Formula & Space group & System & Theory & Remark & Workfunction [eV] \\
\hline
hexagonal MoWGe$_2$ & No. 187 & (11$\bar{2}$0) facet, film 11.1 angstroms in thickness & TASK & - & 4.3 \\
cubic CoFeTaTi & No. 216 & (1 1 0) facet, film 6.3 angstroms in thickness & GGA-PBEsol & - & 4.4 \\
orthorhombic CuV$_3$ & No. 65 & (0 1 0) facet, film 5.8 angstroms in thickness & r²SCAN & - & 4.5 \\
Zn$_3$NiZr$_2$ & - & (10$\bar{1}$0)-oriented slab, ≈9-Å-thick layer with the outermost Zn substituted by Li, indices in the ordered crystal's lattice basis & BEEF-vdW & - & 3.6 \\
La5Pt2 & C2/c & (001) surface, 3.6 Å film & r²SCAN & - & 2.7 \\
tetragonal Ir$_8$Ru & No. 139 & (1 1 0) facet, film 17.2 angstroms in thickness & HISS & - & 5.9 \\
CuPdLa$_2$O$_6$ & - & (11$\bar{2}$0)-oriented slab, around 8 angstroms thick, outermost oxygen swapped out for sulfur & HSE & doubtful: a missing or small moment may come from starting with too little spin, or none & 6.7 \\
tetragonal Zr$_8$Sc & No. 139 & (0 0 1) facet, film 6.6 angstroms in thickness & HSE & - & 3.5 \\
cubic AlRhIrMg & No. 216 & (1 1 0) facet, film 8.5 angstroms in thickness & GGA-PBEsol & - & 4.5 \\
Zn$_2$BaSb$_2$ & - & (100)-oriented slab, slab thickness of about 13 Å, surface indexed in the ordered cell & HSE & - & 3.7 \\
tetragonal Al$_2$GaV$_5$ & No. 139 & (1 0 0) facet, film 5.5 angstroms in thickness & r²SCAN & - & 4.6 \\
monoclinic CuAu$_8$Ge$_2$ & No. 12 & (0 1 0) facet, film 10.6 angstroms in thickness & HISS & - & 4.9 \\